{"compound": "hexagonal GaN", "system": "Mn–F complex (Mn_Ga–F_N), charge +1, spin 5/2, about Cs symmetry, nucleus: Mn with 3 N at 2.02 to 2.03 Å and 1 F at 2.29 Å, part of the defect and with the most spin", "method": "hybrid DFT (HSE06)", "remark": "not checked against measurements", "C_Q(⁵⁵Mn) [MHz]": 110, "quadrupolar asymmetry parameter η_Q": 0.05}
{"compound": "non-crystalline InGaZnO4 formed by cooling at 3 kelvin per picosecond", "system": "O atom (bonded to 2 In, 1 Ga and 1 Zn; 3.07 Å from the defect) at an O vacancy with one H 2.1 Å away (charge -1; as H on metal; the missing O was bonded to 2 In, 1 Ga and 1 Zn; the metals nearest to the vacant site are In at 1.3 Å, In at 2.1 Å, Ga at 2.3 Å, Zn at 2.7 Å and Ga at 3.4 Å)", "method": "DFT (r2SCAN)", "remark": "such values missed their lab check; a learned potential made the glass; metals trap two of the electrons, and in HSE06 such forms are almost never as stable as charge +1", "C_Q(¹⁷O) [MHz]": -2.94, "η_Q": 0.84}
{"compound": "beta-Si3N4", "space_group": "P63/m", "system": "interstitial Rh, charge 0, spin 1/2, about C1 symmetry, nucleus: Si with 4 N at 1.73 to 1.75 Å, 3.18 Å from the atom with the most spin", "method": "hybrid DFT (HSE06)", "remark": "the isotropic part lacks core polarization", "isotropic HFCC of ²⁹Si [MHz]": 2.01, "anisotropic HF interaction constant b for ²⁹Si (defined by A∥ = a + 2b) [MHz]": -0.42}
{"compound": "InP", "space_group": "F-43m", "system": "Se on P's site at the P core of the 30° Shockley partial, Burgers vector 1/6⟨112⟩, line along ⟨110⟩, glide plane (111), core structure: glide set, with its core atoms paired along the line, one defect per 16.7 Å of line", "method": "dielectric-dependent r2SCAN hybrid on r2SCAN geometries", "remark": "the same calculation in r2SCAN missed its lab check in Si; only the best place tried, as it's hardly bound or is repelled; includes the potential of a charged line, which depends on the cell", "binding energy to the dislocation in charge state +1 (positive = attractive) [eV]": -0.04}
{"compound": "indium zinc oxide (amorphous, 2 In per 1 Zn)", "system": "O atom (bonded to 3 In and 1 Zn at 1.91 to 2.37 Å), quenched, defect-free, sample ID 8", "method": "DFT (r2SCAN)", "remark": "such values missed their lab check; a learned potential made the glass", "C_Q(¹⁷O) [MHz]": 2.82, "η_Q": 0.43}
{"compound": "Ta2N", "space_group": "P-3m1, no. 164", "system": "isolated [10-10] nanowire with a diameter of 0.82 nm, made, wire stoichiometry Ta14N7, 21 atoms in the 1D unit cell, temperature 300 K, axial current flow", "method": "DFT (r2SCAN)", "remark": "not checked against measurements; magnetic here, unlike the bulk, perhaps spuriously; another spin state competes", "ballistic conductance [G₀]": 1.24, "specific ballistic conductance G_b/A [×10¹⁵ S/m²]": 0.183, "ballistic conductance per unit area relative to bulk": 0.259, "conductivity ratio σ/σ_bulk assuming equal, constant relaxation times": 0.0781, "majority-spin ballistic conductance fraction G_maj/(G_maj + G_min) [%]": 99}
{"compound": "Mo3Al", "space_group": "Pm-3n", "system": "Ru migration by the vacancy mechanism, on Mo's site, paired with a vacancy of Mo, rich limits set by the pure elements or spontaneous vacancies, ignoring other compounds", "method": "DFT (r2SCAN)", "remark": "this method missed its lab check; an upper bound; diffusion in real samples may be far faster", "Mo-rich activation energy for diffusion via equilibrium vacancies [eV]": 6.41, "Al-rich activation energy for diffusion via equilibrium vacancies [eV]": 6.07}
{"compound": "bare (111)-oriented palladium surface", "system": "C atom (bonded to H, 2 C and Hf; one of 5 alike) of intact adsorbed HfCp(NMe2)3, adsorbate coverage of 0.95 per nm²", "method": "r2SCAN on r2SCAN+rVV10 geometries", "net Bader charge of the carbon atom in the ground state [e]": -0.15, "range of initial-state C 1s core-level shifts among like atoms (max − min) [eV]": 0.11}
{"compound": "Ge–O bond cleavage by aqueous F⁻ in Ge(OH)F2-OSiH3 (a cluster model of SiGe oxide)", "system": "3 additional explicit water molecules, 1 M etchant, associative mechanism", "method": "r2SCAN-D4/SMD//B3LYP-D4", "remark": "this method missed its lab check", "free energy ΔG of the fourth reaction intermediate referenced to infinitely separated reactants (adduct, 25 °C) [kJ/mol]": -34.2, "relative free energy ΔG of the Ge–O bond-breaking transition state TS5 at 25 °C (separated reactants taken as zero) [kJ/mol]": -22.3, "Gibbs free energy of the product complex relative to the separated reactants at 25 °C [kJ/mol]": -40.3}
{"compound": "Rh", "space_group": "Fm-3m, no. 225", "system": "W impurity on the (111) surface, surface: vicinal (332) (unreconstructed), step: B (close-packed, triangular microfacet), terrace width: 12.3 Å, line density: 1 W/8.0 Å of step, site: substitutional W_Rh (top layer, mid-terrace)", "method": "RPBE on rescaled PBEsol geometries", "W magnetic moment [μ_B]": 0.0}
{"compound": "the aqueous cleavage of the Al-O bond of Al(OH)2(H2O)-OAl(OH)2(H2O) (a cluster model of Al2O3) by H2O2 (keeping its O-O bond)", "system": "3 further explicit waters, etchant at 1 mol/L, a path on which the metal first binds the new group", "method": "r2SCAN-D4/SMD//B3LYP-D4", "remark": "this method missed its lab check; includes the metal's uptake of water; the metal may hold too few waters; forms with a further bridge, which can be much lower, were left out", "ΔG(separated reactants → reactant complex) at 25 °C [kJ/mol]": -23.5, "Gibbs free energy change at 25 °C from the separated reactants to the second intermediate, with the bond intact and a new non-water ligand on the metal center [kJ/mol]": -18.6, "TS3 free energy vs. free reactants (H transfer with Al-O bond rupture, 25 °C) [kJ/mol]": 20.3}
{"compound": "ScAl7N8", "space_group": "Cm, no. 8", "system": "Nb at the Sc position (Nb_Sc), atomically ordered alloy", "method": "DFT (r2SCAN)", "remark": "the spin is unsure", "Nb local moment for q = -1 (PAW sphere) [μ_B]": 1.54}